{"formula": "monoclinic C6H6N2O4Se", "sg": "Cc", "xc": "rVV10", "electron effective mass [m_e]": 4.46}
{"formula": "HgZn2Te3", "sg": "Imm2", "xc": "DFT-r2SCAN", "electron effective mass [m_e]": 0.07}
{"formula": "BaAl2O4", "sg": "P6322", "case": "+2.4% uniaxial strain along [0001], other dimensions held", "xc": "DFT-HSE06", "electron effective mass [m_e]": 0.44}
{"formula": "orthorhombic SbInO3", "sg": "Pnma", "xc": "DFT-PBEsol", "electron effective mass [m_e]": 0.62}
{"formula": "monoclinic MgSb2O6 (magnesium antimonate)", "sg": "C2/m", "xc": "DFT-r2SCAN", "electron effective mass [m_e]": 0.31}
{"formula": "15R-ZnS", "sg": "R3m", "case": "+1.5% biaxial strain in the (0001) plane", "xc": "TPSS", "electron effective mass [m_e]": 0.18, "expt.": "unstrained ZnS (phase not stated): electron mass = 0.28 m_e (300 K)"}
{"formula": "rhombohedral HgZn4Te5", "sg": "R3m", "case": "+1% uniaxial strain along [0001]", "xc": "WC", "electron effective mass [m_e]": 0.05}
{"formula": "LiBiO3", "sg": "R3c", "xc": "r²SCAN-L", "electron effective mass [m_e]": 0.51}
{"formula": "monoclinic SrRuO3 (SRO)", "sg": "P21/m", "xc": "DFT (LDA)", "electron effective mass [m_e]": 3.53}
{"formula": "Zn3P2O8", "sg": "P-1", "case": "-2.25% uniaxial strain along [010], other dimensions held", "xc": "DFT-r2SCAN", "electron effective mass [m_e]": 0.43}
{"formula": "rhombohedral Pb3Hg4Se2Te5", "sg": "R3m", "xc": "DFT-r2SCAN", "electron effective mass [m_e]": 0.07}
{"formula": "high-pressure clinoenstatite (MgSiO3)", "sg": "C2/c", "case": "+1.8% shear strain between [001] and [010]", "xc": "TASK", "electron effective mass [m_e]": 0.46}
{"formula": "orthorhombic Hf2ZrGeO8", "sg": "Cmmm", "xc": "DFT-r2SCAN", "electron effective mass [m_e]": 0.74}
{"formula": "triclinic C2H8ClNOGe", "sg": "P-1", "case": "at 3 GPa", "xc": "r²SCAN+D3(BJ)", "electron effective mass [m_e]": 1.16}
{"formula": "orthorhombic Ca2MgSe3", "sg": "Immm", "xc": "SCAN+rVV10", "remark": "doubtful", "electron effective mass [m_e]": 0.41}
{"formula": "GaSF", "sg": "P3m1", "case": "at 1 GPa", "xc": "HSE06+D3", "electron effective mass [m_e]": 0.27}
{"formula": "C4Cl4S3", "sg": "P-1", "case": "at 3 GPa", "xc": "rVV10", "electron effective mass [m_e]": 1.38}
{"formula": "Ga2F3", "sg": "C2/m", "case": "at 4 GPa", "xc": "DFT (LDA)", "electron effective mass [m_e]": 0.61}
{"formula": "monoclinic Li4Nb4SO7", "sg": "Cm", "case": "+2.25% biaxial strain in the (001) plane", "xc": "DFT-r2SCAN", "remark": "doubtful", "electron effective mass [m_e]": 1.33}
{"formula": "monoclinic HgAlInS2Te2", "sg": "C2", "xc": "DFT-PBEsol", "remark": "doubtful", "electron effective mass [m_e]": 0.14}
{"formula": "triclinic C3Se8", "sg": "P-1", "case": "at 1 GPa", "xc": "DFT-r2SCAN", "electron effective mass [m_e]": 1.42}
{"formula": "triclinic Ba4Si2N4Br2ICl", "sg": "P1", "case": "on the lattice of Ba4C2N4Br2ICl", "xc": "DFT-r2SCAN", "electron effective mass [m_e]": 0.49}
{"formula": "GaAl4P5", "sg": "I-4m2", "case": "on the lattice of GaAl4As5", "xc": "mTASK", "electron effective mass [m_e]": 0.33}
{"formula": "NaLi2Rh3S6", "sg": "R-3", "xc": "GLLB-SC", "remark": "doubtful", "electron effective mass [m_e]": 0.62}